Computed values

r2SCAN (our DFT code, on VASP's structure) predicts that P for Si in plane 2 (site 2, with 1 Co and 4 Si as neighbours) at a contact of amorphous Co0.50Si0.50 on Si, sample 1 has a segregation energy relative to the bulk of -0.79 eV and a ΦBn shift of -0.130 eV.
r²SCAN gives interstitial Se in the amorphous film of an a-Ti₀.₅₀(Si,Ge)0.50/Si₀.₅Ge₀.₅ contact (site 3, 3 Ti, 2 Ge and 2 Si neighbors, sample 17) a dopant-induced volume change ΔV of 3.29 Å^3, a residual energy after dopant removal of 0.0015 eV and a magnitude of the residual volume change after removing the dopant of 0.17 Å^3.
kinetic Monte Carlo on r2SCAN (VASP) predicts that chemisorbed oxygen on Rh(111) dosed at 600 K with 300 L of O₂ has a surface coverage of O atoms of 0.53 ML.
r2SCAN (VASP, unrelaxed, k points: 2) gives the boron impurity occupying silicon site 1 in plane 2, surrounded by 4 Si, at an amorphous Ti₀.₅₀Si₀.₅₀ contact on silicon (sample 23) a segregation energy relative to the bulk of -0.53 eV and a ΦBn shift of 0.270 eV.